First-principles data

According to r2SCAN+U, alpha-silver orthovanadate has a ρ of 6.29 g/cc and an E_hull (compound itself excluded from the hull) of -47 meV per atom.